We ran HSE06 on the Gd_Hf defect in t-hafnium(IV) oxide (remark: the host's gap may be too narrow; set by a bond between the host's own atoms, which hardly bind the guest; not checked against measurements; 4f levels left out) and found that its (1+/1−) level relative to the valence band maximum is 1.47 eV and its (1+/1−) level's depth below the conduction band minimum is 4.86 eV.